Computed values

Task: estimate the r²SCAN+rVV10 result for one CH4 molecule in vitreous GeSe2 (at one cell's bottleneck, centred 2.13 Å from the nearest atom of the undisturbed glass, closest contact H to Se 2.56 Å, at the transition state) (remark: a learned potential made the glass).
Answer: harmonic wavenumber ν̃ of the 7th highest guest mode in a rigid glass matrix 1330 1/cm, harmonic wavenumber ν̃ of the 8th highest guest mode in a rigid glass matrix 1310 1/cm, harmonic wavenumber ν̃ of the 9th highest guest mode in a rigid glass matrix 1290 1/cm, harmonic wavenumber ν̃ of the 10th highest guest mode in a rigid glass matrix 360 1/cm, harmonic wavenumber ν̃ of the 11th highest guest mode in a rigid glass matrix 310 1/cm and harmonic wavenumber ν̃ of the 12th highest guest mode in a rigid glass matrix 290 1/cm

Task: estimate the r²SCAN+rVV10 result for one CO2 molecule in vitreous TiSi2O6 (at one cell's bottleneck, in a ring of 3 Ti, 3 Si and 6 O atoms, centred 2.28 Å from the nearest atom of the undisturbed glass, closest contact O to O 2.58 Å, at the transition state) (remark: a learned potential made the glass; for the intact gas, which may also react with the glass).
Answer: harmonic wavenumber ν̃ of the 7th highest guest mode in a rigid glass matrix 160 1/cm and harmonic wavenumber ν̃ of the 8th highest guest mode in a rigid glass matrix 140 1/cm